Crystal & System & Functional & Remark & Result \\
\hline
a-SiO2 in the dried state (surface concentration of free OH: 1.4/nm²) with Si sites that are strained and exposed & reaction MoO2Cl2 → MoO2Cl2* (in which the surface's O-Si bond parts) at a full inhibitor layer of aniline (bound by aniline → C6H6N* + H*; 1.4 per nm²), cell footprint 1.45 nm² & rev-vdW-DF2//r²SCAN+rVV10 & not checked against measurements; one patch of a glass that a learned potential made; the slab has a lower form & transition-state energy relative to the separated reactants 0.08 eV; E_a from the adsorbed state 0.66 eV; reaction energy before product desorption, relative to the separated reactants -0.96 eV \\
non-crystalline HfO2 with 6.7 surface OH groups per square nanometer & reaction O-H* + AlMe2(OiPr) → O-AlMe2* + iPrOH (AlMe2(OiPr) = isopropoxodimethylaluminium), cell footprint 1.19 nm² & r²SCAN+rVV10 & one patch of a glass that a learned potential made & transition-state Bader charge of the reacting H atom 0.64 e; transition-state Bader charge of the reacting Al atom 2.47 e \\
bare non-crystalline InGaZnO4 & surface Zn atom (bonded to 3 O, and to O of the adsorbate; 1.6 Å below the adsorbate-free surface's top heavy atom) beside reacted acetic acid (split into C2H3O2 (on In and Zn) and H (on O)), surface coverage 0.86 nm⁻² & HSE06 ΔSCF on r²SCAN+rVV10 geometries & its lab check passed, but had no case like this; one small patch, and a learned potential made the glass; other products may be lower & binding energy offset of the zinc 2p3/2 photoemission peak from the substrate's own peak 0.57 eV \\
sapphire (Al2O3) & vacant O site, charge +1, spin 1/2, about C2 symmetry, nucleus: Al with 5 O at 1.84 to 1.95 Å, with the most spin, mean of 2 alike & PBEsol on HSE06 geometries & the isotropic part lacks core polarization & ²⁷Al isotropic hyperfine coupling constant 151 MHz; b(²⁷Al) = (A_∥ − A_iso)/2 12.6 MHz \\
BH2Cl* dissociation to BH2* + Cl* at the (0001) surface of ruthenium & - & RPBE//rev-vdW-DF2 & - & transition-state energy relative to the adsorbed reactant 0.36 eV; transition-state level on the energy profile, with the gas-phase reactant as zero -1.42 eV \\